PET-MAD-S 1.6 (machine-learned potential) predicts that In4AsPSb2 (space group P2221) (2 + 2 superlattice) has a volume of 30.8 Å³/atom.